DFT results

formula & symmetry & theory & calculated energy band gap [eV] & expt. \\
\hline
InSbOS2 & #62 & HSE06 & 1.7 & - \\
CuHgSeI & #51 & HSE06+D3 & 1.9 & - \\
Lu2ZnO4 & #227 & r²SCAN & 2.8 & - \\
beta-Ga2Se3 & Cc & HSE06 & 2.1 & band gap 2.04 eV (β, 77 K, indirect, electroabsorption) \\